{"formula": "AgAl12CuPt2Ru2", "sg": "I4mm", "xc": "MACE-MPA-0 (machine-learned potential)", "remark": "doubtful: the cell and its end members may not have kept one structure", "ΔE_mix vs. P4mm RuPtCuAl6 and P4mm RuPtAgAl6 [meV per atom]": 5.394}
{"formula": "Au2GdSi2", "sg": "I4/mmm", "case": "(100) facet, 4.2-Å-thick slab", "xc": "PBEsol+SOC", "calculated energy gap [eV]": 0.00}
{"formula": "BaMg6Sn2", "sg": "P4/mmm", "case": "Ag replacing Mg (Ag_Mg) (14-fold site), 1-in-24 replacement", "xc": "hybrid DFT (HSE06)", "substitution energy E_sub [eV]": -0.21}
{"formula": "TiW3", "sg": "R-3m", "xc": "hybrid DFT (HSE06)", "average DOS within approximately ±0.2 eV of the Fermi level [states/eV per atom]": 0.671, "mean magnitude of the group velocity on the Fermi surface [10⁵ m/s]": 5.373}
{"formula": "Mn5Nb4Zr", "sg": "P4/mmm", "xc": "MACE-MPA-0 (machine-learned potential)", "shear modulus (VRH average) [GPa]": 73.71, "polycrystalline Young's modulus (Hill) [GPa]": 197.2, "elastic tensor component C11 [GPa]": 358.9, "elastic tensor component C12 [GPa]": 129.3, "elastic tensor component C13 [GPa]": 132.3, "elastic tensor component C33 [GPa]": 321.0}
{"formula": "LaPdSiZn2", "sg": "Imm2", "case": "In replacing Si (In_Si), In doping level: 11.1%", "xc": "SOGGA", "average DOS within approximately ±0.4 eV of the Fermi level [states/eV per atom]": 0.528}
{"formula": "MnIr3Al2", "sg": "P4/mmm", "case": "Sn substituting for Al, 1 in 8", "xc": "DFT-PBEsol", "average DOS within approximately ±0.4 eV of the Fermi level [states/eV per atom]": 0.397, "total magnetization of the cell [μB]": 0.039, "maximum spin magnetic moment on a single atom [μB]": 3.613}
{"formula": "Mo4Nb", "sg": "I4/m", "xc": "DFT-PBEsol", "average DOS within approximately ±0.4 eV of the Fermi level [states/eV per atom]": 0.547}
{"formula": "GaSeZr", "sg": "P4/nmm", "case": "(100) facet, 5.5-Å-thick slab", "xc": "HISS", "remark": "doubtful: it includes the strain energy of another functional's geometry", "γ_surf [J m⁻²]": 1.51}
{"formula": "AlLa14Y", "sg": "P4/mmm", "case": "neutral missing La atom (v_La) (site 3 of 5), supercell size: 32 atoms", "xc": "mBEEF", "average DOS within approximately ±0.4 eV of the Fermi level [states/eV per atom]": 1.540}
{"formula": "Pb4SeTe3", "sg": "Pmmm", "case": "Bi substituting for Pb (site 2 of 3), 1 in 16", "xc": "optB86b-vdW", "remark": "doubtful: it includes the strain energy of another functional's geometry", "substitution energy E_sub [eV]": 0.67}
{"formula": "Cu3MgZn2", "case": "(10-10) surface slab, approximately 11 Å thick, with Ag on the outermost Cu sites", "xc": "hybrid DFT (HSE06)", "remark": "doubtful", "average DOS within approximately ±0.2 eV of the Fermi level [states/eV per atom]": 0.319}
{"formula": "MgO4Sn2Zn", "sg": "Pm", "case": "N replacing O (N_O) (site 1 of 4), 1-in-16 replacement", "xc": "TASK", "total magnetization of the cell [μB]": 0.997, "maximum spin magnetic moment on a single atom [μB]": 0.259}
{"formula": "Zr2TiAu", "sg": "P4/mmm", "case": "(110) surface, 8.8 Å film", "xc": "PET-OMAD-S (machine-learned potential)", "γ_surf [J m⁻²]": 1.51}
{"formula": "Nb2Pd9Pt", "sg": "P4/mmm", "case": "In replacing Pd (In_Pd) (site 3 of 4), 1-in-18 replacement", "xc": "DFT-PBEsol", "remark": "doubtful", "substitution energy E_sub [eV]": 1.54}
{"formula": "ScPtZn", "sg": "P-62m", "xc": "PET-OMAD-S (machine-learned potential)", "shear modulus (VRH average) [GPa]": 32.45, "polycrystalline Young's modulus (Hill) [GPa]": 89.52, "elastic tensor component C11 [GPa]": 175.4, "elastic tensor component C12 [GPa]": 110.9, "elastic tensor component C13 [GPa]": 109.1, "elastic tensor component C33 [GPa]": 126.9}
{"formula": "Cu3Ni2Ru2", "sg": "R3m", "case": "(11-20) facet, 6.4-Å-thick slab", "xc": "hybrid DFT (HSE06)", "remark": "doubtful", "work function φ [eV]": 4.34}
{"formula": "monoclinic AlNbO4", "case": "Mn replacing Al (Mn_Al), 1-in-6 replacement", "xc": "DFT (LDA)", "total magnetization of the cell [μB]": 4, "maximum spin magnetic moment on a single atom [μB]": 3.443}
{"formula": "Sr2PdO4", "sg": "Pbam", "case": "(010) surface, 14.6 Å film", "xc": "DFT-PBEsol", "γ_surf [J m⁻²]": 1.47}
{"formula": "CsHgBiF6", "sg": "P312", "xc": "DFT-PBEsol", "remark": "doubtful", "me* [m₀]": 6.13}
{"formula": "Ni15SbSn4", "sg": "P4/mmm", "xc": "vdW-DF-cx", "remark": "doubtful: the average over energy may be far from the value at the Fermi level itself, and can even change the other way", "average DOS within approximately ±0.4 eV of the Fermi level [states/eV per atom]": 0.674}
{"formula": "Br6Cs2W", "sg": "Fm-3m", "experiment": "a = 10.7 Å (cubic)", "xc": "DFT (r2SCAN)", "unit cell dimension a [Å]": 10.77, "crystal density [g/cc]": 4.943, "average nearest-neighbor distance ⟨dNN⟩ [Å]": 2.819, "smallest interatomic separation [Å]": 2.536}
{"formula": "ZrTiSi", "sg": "P31m", "case": "neutral Si vacancy (next to 6 Ti and 3 Zr), 27-atom cell, from the pure elements", "xc": "PET-MAD-S 1.6 (machine-learned potential)", "formation energy E_f [eV]": 3.54}
{"formula": "Ga5In2P3Sb4", "sg": "R3m", "case": "Ge replacing Sb (Ge_Sb) (site 1 of 4), Ge doping level: 8.33%", "xc": "hybrid DFT (HSE06)", "calculated energy separation between the highest filled and lowest empty states [eV]": 0.000}